Simulation summary

Ru2PdNi3GeSi2 [Ama2, #40], at p = 1.5 GPa by DFT-r2SCAN → DOS near EF (about ±0.4 eV) 0.567 states/eV per atom